According to RPBE//rev-vdW-DF2, the reaction CH2C(O)CHCHC(CC)CC* + O* → CH2C(O)CHCC(CC)CC* + OH* on the Ru(10-11) surface (remark: not checked against measurements) has a reaction energy with each species adsorbed separately of 0.85 eV.
According to r2SCAN, the H-Y pair (H_i–Y_Al) in alpha-Al2O3 in R-3c (charge -1, C3 symmetry, atom: the defect's H, with 1 Al and 1 Y as neighbours) has an angle at the hydrogen atom between its bonds to Al and Y of 180 degrees.
At the RPBE ΔSCF on r2SCAN+rVV10 geometries level, a surface Ti atom (bonded to 5 N, and to Cl of the adsorbate; 0.1 Å below the adsorbate-free surface's top heavy atom; one of 3 alike) beside reacted SiCl4 (split into Cl3Si (on Ti) and Cl (on Ti)) on bare TiN (100) substrate (surface coverage 0.86 nm⁻²) (remark: its lab check passed, but had no case like this; other products may be lower) shows a titanium 2p3/2 core-electron binding energy shift (ΔCEBE) from the same level in the substrate of 0.20 eV.
According to r2SCAN, the P63mc phase of ZnO incorporating 2.6×10²¹ Br atoms per cm³ in place of 6.25% of its O atoms (neutral dopants in a periodic supercell, undoped r2SCAN lattice parameters, without SOC) (remark: not checked against measurements) has a theoretical forbidden energy gap of the dopant-free host of 1.232 eV.
At the PBE0-D3(BJ)//ωB97X-D3(BJ) level, the oxidative addition MoCl4(g) + CH3OH(g) → MoH(CH3O)Cl4(g) (remark: the same calculation in ωB97M-V missed its lab check on transition metals' reaction enthalpies) shows an enthalpy change of the reaction at 298 K of 102.9 kJ/mol.
At the r2SCAN level, the vacancy-F pair (V_Si–F_O) in sinoite (Si2N2O) (charge -3, C1 symmetry, atom: the defect's F, with 1 Si as neighbours) shows an Einstein wavenumber ν̃_E in the stiffest direction with the remaining atoms held fixed of 727 cm^-1, an Einstein-oscillator wavenumber ν̃_E for one atom vibrating along its second-stiffest axis in an otherwise rigid lattice of 233 cm^-1 and a lowest vibrational wavenumber from the single-atom partial Hessian (all other atoms frozen) of 197 cm^-1.
At the HSE06 on r2SCAN+rVV10 geometries level, a free-standing (110) film of 8 cation layers cut from monoclinic (P21/c) ZrO2 (at +3% biaxial strain, bare) (remark: not checked against measurements; the k-mesh can miss a band edge) shows an IP (average of both sides) of 6.85 eV, a mean electron affinity of the two faces of 1.65 eV and a theoretical electronic band gap (counting any surface states) of 5.20 eV.
According to r2SCAN+rVV10, Ru(EtCp)2 adsorbed on a free sheet of graphene (coverage 0.77 × 10¹⁴ cm⁻², molecular state) has a total Bader charge summed over the adsorbate atoms, net of nuclear charge of -0.01 e and an adsorption-induced work function change of -0.14 eV.
According to transition-state theory on PBE0-D3(BJ) with Lindemann falloff, the gas-phase reaction AlH(N(CH3)2)2 → AlH2(N(CH3)2) + CH3NCH2 (remark: the same calculation in ωB97M-V missed its lab check on main-group rates; the saddle lies below the separated products) has a lg(k/s⁻¹) at 300 °C in 100 Pa of N2 of -2.5.
At the ωB97M-V//PBE0-D3(BJ) level, the gas-phase reaction Y(NEtMe)3 + NH3 → Y(NH2)(NEtMe)2 + HNEtMe (remark: not checked against measurements) shows a reaction enthalpy ΔHr at T = 298 K of -2.1 kJ/mol, a Gibbs free energy of reaction at 298 K and 1 bar of -14 kJ/mol, a Gibbs free energy of reaction at 500 K and 1 bar of -25 kJ/mol and a Gibbs free energy of reaction at 700 K and 1 bar of -36 kJ/mol.
At the rev-vdW-DF2 level, scission of surface-bound SiCl2CH3 into surface-bound CH3 and SiCl2 on Ni(111) (remark: not checked against measurements) shows a reaction energy with each species adsorbed separately of 0.13 eV.
At the transition-state theory on HSE06-D3(BJ)//r2SCAN+rVV10 level, the reaction Si2H6(g) → Si2H5* + H* (dissociative adsorption) at the two atoms of one dimer (bare Ge and bare Ge) on clean Ge(001)-2×1 at an in-plane strain of −3.0% (cell cross-section 2.41 nm² parallel to the surface) (remark: r2SCAN+rVV10 missed its lab check on barriers) shows a log rate (base 10, s⁻¹ per free site) with the gas at 1 Torr as the initial state, at 300 °C of 2.5, a log rate (base 10, s⁻¹ per free site) with the gas at 1 Torr as the initial state, at 400 °C of 2.4, a log rate (base 10, s⁻¹ per free site) with the gas at 1 Torr as the initial state, at 500 °C of 2.3, a log10 of the surface reaction rate constant in s⁻¹, starting from the adsorbed state, at 300 °C of 7.3, a log10 of the surface reaction rate constant in s⁻¹, starting from the adsorbed state, at 400 °C of 8.1 and a log10 of the surface reaction rate constant in s⁻¹, starting from the adsorbed state, at 500 °C of 8.7.
At the PBEsol ΔSCF on r2SCAN+rVV10 geometries level, a C atom (in C7H6O; bonded to 3 C) of reacted benzaldehyde (turned into C8H9O (with CH3 from the slab, on Si)) on α-cristobalite SiO2(101) with OSiMe3 and OH coverages of 2.4 and 2.4 nm⁻² (surface coverage 0.61 nm⁻²) (remark: not checked against measurements; one of several forms of this termination; other products may be lower) shows a core-level C 1s binding-energy shift (relative to C bonded to 3 C in gaseous benzaldehyde) of -1.56 eV.
According to r2SCAN, an In atom (bonded to 5 O; 3.98 Å from the defect) at an O vacancy (charge 0; the missing O was bonded to 1 In, 1 Ga and 1 Zn; nearest metals Zn at 1.4 Å, Ga at 1.7 Å, In at 1.9 Å, Zn at 2.8 Å and Zn at 3.4 Å) in low-density a-InGaZnO4 (ρ = 5.53 g/cm³) (remark: such values missed their lab check, which had only other elements; a learned potential made the glass) has a C_Q(¹¹⁵In) of -255 MHz and a quadrupolar asymmetry parameter ηQ of 0.41.
At the r2SCAN level, a Zn atom (bonded to 4 O at 1.95 to 2.03 Å) in amorphous In-Ga-Zn oxide (In:Ga:Zn = 4:1:1) (defect-free, quenched sample 2) (remark: such values missed their lab check; a learned potential made the glass) shows a ⁶⁷Zn quadrupolar coupling constant C_Q of -16.2 MHz and a quadrupolar asymmetry parameter ηQ of 0.43.
According to BEEF-vdW on rescaled rev-vdW-DF2 geometries, substitutional Br at a site 2.2 Å below the W(110) surface (remark: the same calculation in rev-vdW-DF2 missed its lab check on pure metals) has a ΔE for host + HBr(g) → host with Br replacing one W + ½ H2(g) + W(s) of 5.22 eV and an E_segr from a like site at 4.4 Å depth to this site (negative if exothermic) of -0.03 eV.
According to PBEsol, randomly distributed Mo vacancies in Al-Mo compound Al8Mo3 in C2/m (22% of Mo sites, equivalent to 6.1 per 100 total lattice sites) has a D_calc of 4.51 g cm⁻³ and a relative volume difference from the pristine crystal with the same number of sites (uncertain by 0.5 percentage points or more) of -0.8 %.
At the ωB97M-V/SMD//B3LYP-D4 level, aqueous Ge-H bond oxidation with AcOOH as the oxidant in the Ge(SiH3)2(OH)-H cluster used to model SiGe (microsolvated by 3 additional waters, 1 mol/L etchant, concerted oxidation) (remark: this method missed its lab check; the change with temperature is unreliable; B3LYP-D4 and ωB97M-V disagree, so the saddle may be misplaced; probably too high, as this functional overestimates saddles with a long O-O bond; ωB97M-V's barriers for Ge and SiGe are far above those from measured etch rates) shows an effective activation Gibbs energy at 80 °C (maximum rise above the lowest preceding minimum, reactants included) of 136.3 kJ/mol and a per-bond log10 TST rate (rate in s⁻¹) for 1 M etchant at T = 80 °C of -7.3.
According to r2SCAN-D4//ωB97X-D3(BJ), the formation of the CF2Cl⁺/Br⁻ ion pair in electron collisions with free CF2ClBr molecules (remark: not checked against measurements) has a thermochemical threshold Eth(0 K) of 7.89 eV.
According to CCSD(T)//PBE0-D3(BJ), the gas-phase reaction Zn(MeCp)2 → Zn(MeCp) + MeCp (remark: not checked against measurements) has a bond dissociation energy at 298 K (as an enthalpy) of 258.7 kJ/mol.
According to PBEsol, a substitutional Sc atom in hcp Co in P63/mmc (remark: the same calculation in RPBE missed its lab check) has a lowest principal value of the force dipole tensor (positive when it dilates the crystal) of 9.7 eV, an intermediate eigenvalue of the elastic dipole tensor (positive for lattice expansion) of 9.7 eV and a P1 (elastic dipole principal values ordered P1 ≥ P2 ≥ P3, positive for dilatation of the crystal) of 12.1 eV.
According to HSE06 on r2SCAN+rVV10 geometries, polar orthorhombic (Pca21) HfO2 with Si on 6.25% of the cation sites and uncompensated vacancies on 3.12% of the O sites (stress-free, one quasi-random Hf30Si2O62 cell, uniform polarization reversal with the polar and spacer layers swapping roles) (remark: not checked against measurements) has a ΔEsw (switching barrier) of 59.3 meV per formula unit.
According to ωB97M-V//PBE0-D3(BJ), the gas-phase reaction Ta(NtBu)(NEtMe)3 + HF → Ta(NtBu)F(NEtMe)2 + HNEtMe (remark: not checked against measurements) has a reaction enthalpy ΔHr at T = 298 K of -92.3 kJ/mol, a Gibbs free energy of reaction at 298 K and 1 bar of -108 kJ/mol, a Gibbs free energy of reaction at 500 K and 1 bar of -120 kJ/mol and a Gibbs free energy of reaction at 700 K and 1 bar of -131 kJ/mol.
At the HSE06 + Boltzmann transport with a constant mean free path level, the Hf-Pd-In compound Hf2Pd2In in P4/mbm (structure optimized with r2SCAN) (remark: the same calculation in r2SCAN missed its lab check; so anisotropic that a polycrystal's value can lie far from the mean) shows an effective carrier density derived from the magnitude of the averaged Hall coefficient at 295 K of 2.16 ×10²² cm⁻³ and a Hall mobility per nanometre of carrier mean free path (T = 295 K) of 1.74 cm2/V·s.
According to LAK on r2SCAN geometries, a Zn atom (bonded to 4 O at 1.91 to 2.00 Å) in amorphous gallium-zinc oxide (1:2 Ga:Zn) (defect-free, melt-quenched sample 2) (remark: such values missed their lab check; a learned potential made the glass) has a ⁶⁷Zn quadrupolar coupling constant C_Q of -16.9 MHz.
At the rev-vdW-DF2 level, the sublimation Zn2(C8H18NO)2(Et)2(s) → Zn2(C8H18NO)2(Et)2(g) (C8H18NO has SMILES CC(CN(C)C)C(C)(C)[O-]) (molecular crystal, SG P21/c, 2 f.u./primitive cell) (remark: this method missed its lab check on differences between like compounds) shows a ΔZPE of sublimation of -2.3 kJ/mol.
At the PBEsol level, Be-substituted wurtzite ZnO (41.7% cation-site substitution) (cell and ions relaxed to zero stress, one Zn28Be20O48 SQS cell, single ferroelectric domain) (remark: the same calculation in r2SCAN+rVV10 missed its lab check) shows a piezoelectric strain constant d33 of 5.5 pm/V, a piezoelectric strain constant d31 of -3.0 pm/V, a piezoelectric strain constant d15 of -6.0 pm/V and a clamped-film piezoelectric coefficient d33,f along c of 3.01 pm/V.
According to r2SCAN, a free-standing (110) nanofilm (thickness 3.04 nm) of Ni-Al compound NiAl in Pm-3m (15 atomic planes, ordered array of 8.6 H adatoms per nm² on the upper surface, at 300 K, current flow in the [1-10] direction) (remark: not checked against measurements) has a Sharvin conductance per width GSh/W at a Fermi-level offset of -0.2 eV of 26.7 G₀/nm, a Sharvin conductance per width GSh/W at a Fermi-level offset of -0.1 eV of 26.5 G₀/nm, a Sharvin conductance per width GSh/W at a Fermi-level offset of +0.1 eV of 28.1 G₀/nm and a Sharvin conductance per width GSh/W at a Fermi-level offset of +0.2 eV of 27.5 G₀/nm.
At the PBE0-D3(BJ)/SMD//B3LYP-D4 level, the aqueous cleavage of the Hf-O bond of Hf(OH)3-OY(OH)2(H2O) (a cluster model of doped or mixed HfO2) by HF (3 additional explicit water molecules, 1 M etchant, pathway in which the metal first binds the incoming group) (remark: this method missed its lab check; includes the metal's uptake of water; the metal may hold too few waters; forms with a further bridge, which can be much lower, were left out) shows a Gibbs free energy of association of the separated reactants into the reactant complex at 25 °C of -88.9 kJ/mol, a first transition-state free energy referenced to the reactants at infinite separation (hafnium–fluorine bond formation, 25 °C) of -63.6 kJ/mol, a Gibbs free energy of the intermediate (bond intact, new non-water ligand on the metal) relative to the separated reactants at 25 °C of -131.2 kJ/mol, a Gibbs free energy of TS2 (Hf–O bond cleavage) relative to the separated reactants at 25 °C of -76.8 kJ/mol and a ΔG of the product complex vs. separated reactants (25 °C) of -97.3 kJ/mol.
At the HSE06 on r2SCAN+rVV10 geometries level, Si in place of Zr at the 180° domain wall on (100) in polar orthorhombic (Pca21) ZrO2 (with the tetragonal pattern kept and the polar layers in register, charge 0, defect at (0, 0, 0) of the non-polar parent's cell, one defect per 51 Å² of wall) (remark: not checked against measurements; the defect partly reverses its neighbours; the two domains differ here, though by symmetry they shouldn't) shows an absolute energy difference between the two domains of 0.374 eV.
At the harmonic transition-state theory on r2SCAN+rVV10//rev-vdW-DF2 level, the dissociation of CH3NCH2* into CH3NCH* and H* on N-terminated ε-TaN(10-11) (remark: the same calculation in rev-vdW-DF2 missed its lab check on barriers) shows a log10 of the forward rate constant in s⁻¹ at 200 °C of 8.3, a log10 of the forward rate constant in s⁻¹ at 300 °C of 9.1, a log10 of the forward rate constant in s⁻¹ at 400 °C of 9.7, a log10 of the reverse rate coefficient in s⁻¹ per surface site at 300 °C, for unit coverages of the reacting species of 1.6 and a log10 γ at 300 °C, γ = reaction probability per gas-surface collision of 0.0.
According to ωB97M-V//ωB97X-D3(BJ), the gas-phase ion-pair formation e⁻ + ZnH(tBu) → Zn(tBu)⁺ + H⁻ + e⁻ (remark: not checked against measurements) has a thermochemical threshold Eth(0 K) of 9.05 eV.